compound; symmetry; system; functional; remark; result
La4AsTe3; R-3m; (10-10) surface, 6.4 Å film; r2SCAN meta-GGA; -; work function 2.96 eV
tetragonal Cd4ZnSe5; I-4; -; GLLB-SC; -; calculated band gap 1.49 eV
γ′-TaCo3; -; Y_{Ta}, on 1 of 8 sublattice sites; PBEsol+DMFT; -; "largest lasting moment of a d shell in the paramagnet 0.235 μB; largest instantaneous moment of a d shell 1.444 μB"
monoclinic AgBi2Se3Cl (010); P21/m; film thickness 10.2 Å; DFT (PBEsol); -; electron affinity 4.10 eV
triclinic Mg2Cd2Zn4AsTe7; P1; closely spaced impurity pair; GAM; doubtful: it includes the strain energy of another functional's geometry; interaction energy of the pair (negative for attraction) -0.016 eV
orthorhombic HfMoGe (100); Pnma; film thickness 13.9 Å; r2SCAN meta-GGA; -; work function 3.23 eV
monoclinic PtSnNb2S8; Pm; -; r2SCAN meta-GGA; doubtful: it includes the strain energy of another functional's geometry; formation energy -0.81 eV per atom
Li4Ba4Bi3Sb; I4mm; -; vdW-DF2; doubtful: it includes the strain energy of another functional's geometry; formation energy -0.94 eV per atom